## Sr3Pt2Zn3 [Cmcm]
r2SCAN meta-GGA results
ρλ figure of merit along the worst transport axis: 32.7 ×10⁻¹⁶ Ω m²

## Tl8NpSe6 [R-3]
r2SCAN+rVV10 results
electric field gradient Vzz at Se: 6.16 ×10²¹ V/m²
EFG asymmetry parameter η at the Se site: 0.77

## Lu2MoO6 [I-42m]
r2SCAN meta-GGA results
non-SOC r2SCAN band gap: 3.66 eV

## GdRu2Ge2 [I4/mmm]
r2SCAN meta-GGA results
bulk modulus K: 143 GPa

## NpH2 [Fm-3m]
r2SCAN meta-GGA results
maximum sphere-projected spin moment: 3.26 μB

## La4InCl5 [C2/m]
r2SCAN+rVV10 results
calculated E_gap: 0.00 eV

## BaCa2Mg2Ga2 [R-3m]
r2SCAN meta-GGA results
position of the reflectivity dip: 440 nm
dip reflectivity R_dip: 47 %

## Hf2PtAl3 [P6_3/mmc]
r2SCAN meta-GGA results
magnetic moment per atom: 0.00 Bohr magnetons per atom

## Li6Cr2O7 [P-1]
HSE06 hybrid DFT results
calculated E_gap: 2.68 eV

## Sr2CuZrSe5 [Cmc2_1]
r2SCAN+rVV10 results
Drude plasma energy ħΩ_p: 1.68 eV
square root of the mean-square Fermi velocity: 2.65 ×10⁵ m/s
ρ·λ: 48.1 ×10⁻¹⁶ Ω m²
lowest plasma frequency ωp: 0.69 eV
maximum Drude plasma frequency: 2.36 eV
ρ0λ along the best axis: 25.9 ×10⁻¹⁶ Ω m²

## gamma-GeTe [Pnma]
r2SCAN+rVV10 results
bulk modulus K: 28 GPa
experiment: GeTe (R3m): bulk modulus = 49.9 GPa

## Ca4BiO(PO4)3 [P2_1/m]
HSE06 hybrid DFT results
calculated E_gap: 5.31 eV

## Li3Ce3USe8 [R-3m]
r2SCAN+rVV10 results
per-atom electron population of the occupied Ce(5d) states: 1.8
per-atom electron population of the occupied Ce(4f) states: 1.2
band center ε_4f − E_VBM of occupied Ce states: -0.27 eV
per-atom electron population of the occupied U(6d) states: 2.4
per-atom electron population of the occupied U(5f) states: 2.9
band center ε_5f − E_VBM of occupied U states: -1.08 eV

## ScMoB2 [Pmc2_1]
r2SCAN meta-GGA results
per-atom electron population of the occupied Sc(3d) states: 1.9
occupied Sc 3d band centre relative to EF: -2.16 eV
per-atom electron population of the occupied Mo(4d) states: 5.1
occupied Mo 4d band centre relative to EF: -2.46 eV
per-atom electron population of the occupied B(2p) states: 2.5
occupied B 2p band centre relative to EF: -3.71 eV

## Sr2Cu2TeO6Br2 [P2_1/c]
r2SCAN+U results
mean Bader charge on strontium atoms: 1.66 e
mean Bader charge on copper atoms: 1.18 e
mean Bader charge on tellurium atoms: 3.39 e
mean Bader charge on bromine atoms: -0.79 e
mean Bader charge on oxygen atoms: -1.25 e

## Rb2MnS2 [Ibam]
r2SCAN+rVV10 results
G: 9.7 GPa
Young's modulus (Y): 26.1 GPa
ν: 0.35
calculated density: 3.36 g/cm3
bulk modulus (K): 28.0 GPa
universal elastic anisotropy index: 2.3